{"formula": "orthorhombic MgAlBO4", "sg": "Pnma", "xc": "DFT-r2SCAN", "rms displacement at 298 K (Mg, a) [Å]": 0.062, "rms displacement at 298 K (Mg, b) [Å]": 0.065, "rms displacement at 298 K (Mg, c) [Å]": 0.067, "rms displacement at 298 K (Al, a) [Å]": 0.061, "rms displacement at 298 K (Al, b) [Å]": 0.055, "rms displacement at 298 K (Al, c) [Å]": 0.058}
{"formula": "tetragonal Sr2TaVO6", "sg": "I4/m", "xc": "r2SCAN+U", "rms displacement at 298 K (Sr, c) [Å]": 0.082, "rms displacement at 298 K (Sr, perpendicular to c) [Å]": 0.084, "rms displacement at 298 K (Ta, c) [Å]": 0.052, "rms displacement at 298 K (Ta, perpendicular to c) [Å]": 0.052, "rms displacement at 298 K (V, c) [Å]": 0.054, "rms displacement at 298 K (V, perpendicular to c) [Å]": 0.055}
{"formula": "trigonal BaZnSnF6", "sg": "P3", "xc": "DFT-r2SCAN", "rms displacement at 298 K (Ba, c) [Å]": 0.102, "rms displacement at 298 K (Ba, perpendicular to c) [Å]": 0.118, "rms displacement at 298 K (Zn, c) [Å]": 0.138, "rms displacement at 298 K (Zn, perpendicular to c) [Å]": 0.092, "rms displacement at 298 K (Sn, c) [Å]": 0.113, "rms displacement at 298 K (Sn, perpendicular to c) [Å]": 0.122}
{"formula": "tetragonal MgInGaS4", "sg": "I-4", "xc": "DFT-r2SCAN", "rms displacement at 298 K (Mg, c) [Å]": 0.124, "rms displacement at 298 K (Mg, perpendicular to c) [Å]": 0.110, "rms displacement at 298 K (In, c) [Å]": 0.098, "rms displacement at 298 K (In, perpendicular to c) [Å]": 0.115, "rms displacement at 298 K (Ga, c) [Å]": 0.102, "rms displacement at 298 K (Ga, perpendicular to c) [Å]": 0.100}
{"formula": "CuNiFeF6", "sg": "P42nm", "xc": "r2SCAN+U", "rms displacement at 298 K (Cu, c) [Å]": 0.076, "rms displacement at 298 K (Cu, perpendicular to c) [Å]": 0.091, "rms displacement at 298 K (Ni, c) [Å]": 0.076, "rms displacement at 298 K (Ni, perpendicular to c) [Å]": 0.083, "rms displacement at 298 K (Fe, c) [Å]": 0.078, "rms displacement at 298 K (Fe, perpendicular to c) [Å]": 0.086}
{"formula": "yttrium aluminium monoclinic (Y4Al2O9)", "xc": "DFT-r2SCAN", "rms displacement at 298 K (Y, a) [Å]": 0.063, "rms displacement at 298 K (Y, b) [Å]": 0.066, "rms displacement at 298 K (Y, c) [Å]": 0.072, "rms displacement at 298 K (Al, a) [Å]": 0.064, "rms displacement at 298 K (Al, b) [Å]": 0.063, "rms displacement at 298 K (Al, c) [Å]": 0.063}
{"formula": "monoclinic SrCo2O4", "sg": "P21/m", "xc": "r2SCAN+U", "rms displacement at 298 K (O, a) [Å]": 0.061, "rms displacement at 298 K (O, b) [Å]": 0.069, "rms displacement at 298 K (O, c) [Å]": 0.064}
{"formula": "monoclinic SrAl2O4", "sg": "P21", "xc": "DFT-r2SCAN", "rms displacement at 298 K (O, a) [Å]": 0.092, "rms displacement at 298 K (O, b) [Å]": 0.096, "rms displacement at 298 K (O, c) [Å]": 0.102}
{"formula": "monoclinic double perovskite Sr2SmNbO6", "xc": "DFT-r2SCAN", "rms displacement at 298 K (Sr, a) [Å]": 0.089, "rms displacement at 298 K (Sr, b) [Å]": 0.089, "rms displacement at 298 K (Sr, c) [Å]": 0.091, "rms displacement at 298 K (Sm, a) [Å]": 0.069, "rms displacement at 298 K (Sm, b) [Å]": 0.066, "rms displacement at 298 K (Sm, c) [Å]": 0.070}
{"formula": "CdI2-type CoBr2", "xc": "r2SCAN+U+rVV10", "rms displacement at 298 K (Co, c) [Å]": 0.151, "rms displacement at 298 K (Co, perpendicular to c) [Å]": 0.106, "rms displacement at 298 K (Br, c) [Å]": 0.129, "rms displacement at 298 K (Br, perpendicular to c) [Å]": 0.112}
{"formula": "LuCuS2", "sg": "P3m1", "xc": "DFT-r2SCAN", "rms displacement at 298 K (Lu, c) [Å]": 0.091, "rms displacement at 298 K (Lu, perpendicular to c) [Å]": 0.079, "rms displacement at 298 K (Cu, c) [Å]": 0.097, "rms displacement at 298 K (Cu, perpendicular to c) [Å]": 0.123, "rms displacement at 298 K (S, c) [Å]": 0.081, "rms displacement at 298 K (S, perpendicular to c) [Å]": 0.084}
{"formula": "HgAsP", "sg": "R3m", "xc": "r2SCAN+rVV10", "rms displacement at 298 K (Hg, c) [Å]": 0.217, "rms displacement at 298 K (Hg, perpendicular to c) [Å]": 0.280, "rms displacement at 298 K (As, c) [Å]": 0.178, "rms displacement at 298 K (As, perpendicular to c) [Å]": 0.101, "rms displacement at 298 K (P, c) [Å]": 0.179, "rms displacement at 298 K (P, perpendicular to c) [Å]": 0.102}
{"formula": "orthorhombic Tb3ReO7", "sg": "Amm2", "xc": "DFT-r2SCAN", "rms displacement at 298 K (O, a) [Å]": 0.077, "rms displacement at 298 K (O, b) [Å]": 0.086, "rms displacement at 298 K (O, c) [Å]": 0.104}
{"formula": "Mn(N2H4)(SO4)", "sg": "Pccn", "xc": "DFT-r2SCAN", "rms displacement at 298 K (H, a) [Å]": 0.218, "rms displacement at 298 K (H, b) [Å]": 0.181, "rms displacement at 298 K (H, c) [Å]": 0.234, "rms displacement at 298 K (S, a) [Å]": 0.098, "rms displacement at 298 K (S, b) [Å]": 0.091, "rms displacement at 298 K (S, c) [Å]": 0.086}
{"formula": "monoclinic Sr2Ag2ZrS5", "sg": "C2/m", "xc": "DFT-r2SCAN", "rms displacement at 298 K (Zr, a) [Å]": 0.112, "rms displacement at 298 K (Zr, b) [Å]": 0.115, "rms displacement at 298 K (Zr, c) [Å]": 0.096, "rms displacement at 298 K (S, a) [Å]": 0.115, "rms displacement at 298 K (S, b) [Å]": 0.098, "rms displacement at 298 K (S, c) [Å]": 0.114}
{"formula": "rhombohedral NaNdSe2", "sg": "R-3m", "xc": "r2SCAN+rVV10", "rms displacement at 298 K (Na, c) [Å]": 0.131, "rms displacement at 298 K (Na, perpendicular to c) [Å]": 0.145, "rms displacement at 298 K (Nd, c) [Å]": 0.111, "rms displacement at 298 K (Nd, perpendicular to c) [Å]": 0.086, "rms displacement at 298 K (Se, c) [Å]": 0.101, "rms displacement at 298 K (Se, perpendicular to c) [Å]": 0.095}
{"formula": "Ti2Pd3", "sg": "Cmcm", "xc": "DFT-r2SCAN", "rms displacement at 298 K (Ti, a) [Å]": 0.078, "rms displacement at 298 K (Ti, b) [Å]": 0.080, "rms displacement at 298 K (Ti, c) [Å]": 0.080, "rms displacement at 298 K (Pd, a) [Å]": 0.075, "rms displacement at 298 K (Pd, b) [Å]": 0.095, "rms displacement at 298 K (Pd, c) [Å]": 0.099}
{"formula": "La13Gd3O24", "sg": "C2", "xc": "DFT-r2SCAN", "rms displacement at 298 K (La, a) [Å]": 0.072, "rms displacement at 298 K (La, b) [Å]": 0.072, "rms displacement at 298 K (La, c) [Å]": 0.071, "rms displacement at 298 K (Gd, a) [Å]": 0.068, "rms displacement at 298 K (Gd, b) [Å]": 0.067, "rms displacement at 298 K (Gd, c) [Å]": 0.069}
{"formula": "ThAgPO", "sg": "P4/nmm", "xc": "DFT-r2SCAN", "rms displacement at 298 K (Th, c) [Å]": 0.076, "rms displacement at 298 K (Th, perpendicular to c) [Å]": 0.064, "rms displacement at 298 K (Ag, c) [Å]": 0.115, "rms displacement at 298 K (Ag, perpendicular to c) [Å]": 0.099, "rms displacement at 298 K (P, c) [Å]": 0.080, "rms displacement at 298 K (P, perpendicular to c) [Å]": 0.079}
{"formula": "triclinic C8H6O6Pb", "sg": "P-1", "xc": "r2SCAN+rVV10", "rms displacement at 298 K (C, a) [Å]": 0.132, "rms displacement at 298 K (C, b) [Å]": 0.102, "rms displacement at 298 K (C, c) [Å]": 0.105, "rms displacement at 298 K (O, a) [Å]": 0.181, "rms displacement at 298 K (O, b) [Å]": 0.116, "rms displacement at 298 K (O, c) [Å]": 0.116}
{"formula": "tetragonal Rb2ScSi4O10F", "sg": "I4/m", "xc": "DFT-r2SCAN", "rms displacement at 298 K (Rb, c) [Å]": 0.108, "rms displacement at 298 K (Rb, perpendicular to c) [Å]": 0.114, "rms displacement at 298 K (Sc, c) [Å]": 0.069, "rms displacement at 298 K (Sc, perpendicular to c) [Å]": 0.070, "rms displacement at 298 K (Si, c) [Å]": 0.074, "rms displacement at 298 K (Si, perpendicular to c) [Å]": 0.070}
{"formula": "trigonal Sr3Al3Ge2SbO14", "sg": "P321", "xc": "DFT-r2SCAN", "rms displacement at 298 K (Sr, c) [Å]": 0.083, "rms displacement at 298 K (Sr, perpendicular to c) [Å]": 0.084, "rms displacement at 298 K (Al, c) [Å]": 0.068, "rms displacement at 298 K (Al, perpendicular to c) [Å]": 0.074, "rms displacement at 298 K (Ge, c) [Å]": 0.069, "rms displacement at 298 K (Ge, perpendicular to c) [Å]": 0.072}
{"formula": "monoclinic Pr(SO4)Cl", "sg": "P21/c", "xc": "DFT-r2SCAN", "rms displacement at 298 K (Pr, a) [Å]": 0.077, "rms displacement at 298 K (Pr, b) [Å]": 0.078, "rms displacement at 298 K (Pr, c) [Å]": 0.095, "rms displacement at 298 K (S, a) [Å]": 0.072, "rms displacement at 298 K (S, b) [Å]": 0.077, "rms displacement at 298 K (S, c) [Å]": 0.086}
{"formula": "Y3TaO7", "sg": "C2221", "xc": "DFT-r2SCAN", "rms displacement at 298 K (Y, a) [Å]": 0.075, "rms displacement at 298 K (Y, b) [Å]": 0.071, "rms displacement at 298 K (Y, c) [Å]": 0.066, "rms displacement at 298 K (Ta, a) [Å]": 0.064, "rms displacement at 298 K (Ta, b) [Å]": 0.055, "rms displacement at 298 K (Ta, c) [Å]": 0.055}
{"formula": "orthorhombic KHg(CN)2I", "sg": "Cmcm", "xc": "r2SCAN+rVV10", "rms displacement at 298 K (C, a) [Å]": 0.193, "rms displacement at 298 K (C, b) [Å]": 0.171, "rms displacement at 298 K (C, c) [Å]": 0.166, "rms displacement at 298 K (N, a) [Å]": 0.230, "rms displacement at 298 K (N, b) [Å]": 0.176, "rms displacement at 298 K (N, c) [Å]": 0.215}
{"formula": "pyrophanite (MnTiO3)", "xc": "r2SCAN+U", "rms displacement at 298 K (Mn, c) [Å]": 0.079, "rms displacement at 298 K (Mn, perpendicular to c) [Å]": 0.077, "rms displacement at 298 K (Ti, c) [Å]": 0.067, "rms displacement at 298 K (Ti, perpendicular to c) [Å]": 0.064, "rms displacement at 298 K (O, c) [Å]": 0.080, "rms displacement at 298 K (O, perpendicular to c) [Å]": 0.074}
{"formula": "orthorhombic Ba2MgSe3", "sg": "Pnma", "xc": "r2SCAN+rVV10", "rms displacement at 298 K (Ba, a) [Å]": 0.107, "rms displacement at 298 K (Ba, b) [Å]": 0.098, "rms displacement at 298 K (Ba, c) [Å]": 0.106, "rms displacement at 298 K (Mg, a) [Å]": 0.103, "rms displacement at 298 K (Mg, b) [Å]": 0.104, "rms displacement at 298 K (Mg, c) [Å]": 0.109}
{"formula": "monoclinic ZnNiScO4", "sg": "C2/c", "xc": "r2SCAN+U", "rms displacement at 298 K (Sc, a) [Å]": 0.068, "rms displacement at 298 K (Sc, b) [Å]": 0.074, "rms displacement at 298 K (Sc, c) [Å]": 0.076, "rms displacement at 298 K (O, a) [Å]": 0.071, "rms displacement at 298 K (O, b) [Å]": 0.072, "rms displacement at 298 K (O, c) [Å]": 0.073}
{"formula": "baddeleyite-type TiO2", "xc": "DFT-r2SCAN", "rms displacement at 298 K (Ti, a) [Å]": 0.060, "rms displacement at 298 K (Ti, b) [Å]": 0.056, "rms displacement at 298 K (Ti, c) [Å]": 0.057, "rms displacement at 298 K (O, a) [Å]": 0.068, "rms displacement at 298 K (O, b) [Å]": 0.072, "rms displacement at 298 K (O, c) [Å]": 0.071}
{"formula": "monoclinic Bi3TiNbO9", "sg": "P21", "xc": "DFT-r2SCAN", "rms displacement at 298 K (Bi, a) [Å]": 0.090, "rms displacement at 298 K (Bi, b) [Å]": 0.090, "rms displacement at 298 K (Bi, c) [Å]": 0.117, "rms displacement at 298 K (Ti, a) [Å]": 0.071, "rms displacement at 298 K (Ti, b) [Å]": 0.068, "rms displacement at 298 K (Ti, c) [Å]": 0.079}
{"formula": "NASICON Na4Zr2Si3O12", "xc": "DFT-r2SCAN", "rms displacement at 298 K (O, c) [Å]": 0.130, "rms displacement at 298 K (O, perpendicular to c) [Å]": 0.114}
{"formula": "monoclinic GaAlO3", "sg": "C2/m", "xc": "DFT-r2SCAN", "rms displacement at 298 K (O, a) [Å]": 0.068, "rms displacement at 298 K (O, b) [Å]": 0.064, "rms displacement at 298 K (O, c) [Å]": 0.070}